Calculated properties

Compound, Space group, Theory, Result
ZnPtZrMg, F-43m, r²SCAN, V/N 17 Å³/atom
InHf3C2 MAX phase, -, r²SCAN, EFG tensor eigenvalue Vzz for In -25.1 ×10²¹ V/m²; In quadrupolar asymmetry parameter ηQ 0.00; magnitude of the In quadrupole coupling constant 469 MHz; highest nuclear quadrupole resonance frequency of indium 78.1 MHz; EFG tensor eigenvalue Vzz for C 0.52 ×10²¹ V/m²; C quadrupolar asymmetry parameter ηQ 0.00